Calculated properties

r2SCAN+D3(BJ)-ATM gives rutile titanium(IV) oxide (P4₂/mnm) a ⟨ε∞⟩ of 6.989, a direction-averaged n(0) of 2.644 and a birefringence Δn (ne − no) of 0.224. In the lab, it shows an electronic permittivity of 7.37 (rutile, weighted mean over directions), a refractive index of 2.7 (rutile, pigment) and a size of the birefringence of 0.287 (rutile, mean value).
r²SCAN gives LiLuSi₂O₆ (R3̄) a ⟨ε∞⟩ of 3.125, a direction-averaged n(0) of 1.768 and a birefringence Δn (ne − no) of 0.120.